DFT results

According to LDA, the neutral Ti vacancy (V<sub>Ti</sub>) in TiO<sub>2</sub> (Imma, no. 74) (+3% biaxial strain in the (100) plane, 30-atom supercell) has a net spin magnetisation per cell of 0.003 Bohr magnetons and a max. atomic spin moment m<sub>s</sub> of 0.001 Bohr magnetons. According to HSE06@PBE, B<sub>3</sub>AlN<sub>4</sub>(11-20) (P3m1, no. 156) (4.0 Å thick film) has a calculated energy gap of 3.01 eV. According to PW91, Al<sub>2</sub>PAs(11-20) (R3m, no. 160) (9.9 Å thick film) has a VBM depth below vacuum of 5.53 eV. According to RPBE, InSe (Pnnm, no. 58) (remark: doubtful) has a calculated largest energy gap near the Fermi level of 0.505 eV and a calculated electronic gap between occupied and empty levels of 0.505 eV. When InSe (phase not stated) is measured, the band gap is 1.2 eV (approximate). At the PW91 level, zinc-blende SnGe (remark: doubtful) shows a mean density of states in a window of roughly ±0.2 eV centred on E<sub>F</sub> of 0.058 states/eV per atom. At the rev-vdW-DF2 level, a 2D sheet of ScSbSe<sub>2</sub>Te (R3m, no. 160) (3 monolayers) (remark: doubtful) shows a work function of 6.28 eV. According to GGA-PBEsol, WSn<sub>2</sub> (P6<sub>2</sub>22, no. 180) has a volume of 19.5 Å3/atom. According to MACE-MPA-0 (machine-learned potential), AgCuNiSn (F-43m, no. 216) has a volume of 15.4 Å3/atom. According to GGA-PBE, Ge5SiC2 (P3m1) (remark: doubtful: it includes the strain energy of another functional's geometry) has a heat of formation of 0.52 eV per atom. According to GGA-PBEsol, Pd<sub>3</sub>PtSe<sub>4</sub>S<sub>4</sub> (P-1, no. 2) has a volume of 20.6 Å3/atom. According to GGA-PBEsol, Zr substituting for Ti (next to 3 S and 3 Se) in Ti3SeS2 (Cm) (1 in 18) has a ΔE<sub>sub</sub> of 0.00 eV. At the PBE0@PBE level, beta-Si<sub>3</sub>N<sub>4</sub>(0001) (7.3 Å thick film) shows a calculated energy gap of 4.10 eV. Experiment gives bulk Si3N4 (amorphous) a band gap of 5.0 eV (approximate value).